DFT results

Compound, System, Theory, Remark, Energetically favoured charge state with EF at the top of the In0.5Ga0.5As valence band [e], Stable defect charge state at EF = EC of In0.5Ga0.5As [e]
P on In's site near the interface of pseudomorphic In0.5Ga0.5As on InP(001), "6.8 Å into the InP from interface 1, at a site bonded to 4 P", TASK, one site in one model; shallow levels aren't counted, 2, 0.00